DFT results

According to r2SCAN+rVV10//rev-vdW-DF2, the bond-breaking step H<sub>2</sub>O* → OH* + hydrogen adatom on molybdenum (321) with a preadsorbed C<sub>6</sub>H<sub>6</sub> density of 1.2 nm⁻² (supercell area of 1.67 nm²) (remark: the same calculation in rev-vdW-DF2 missed its lab check on clean surfaces' barriers; any barrier to entering the layer is left out) has an apparent activation energy relative to the gas-phase reactant of -0.55 eV.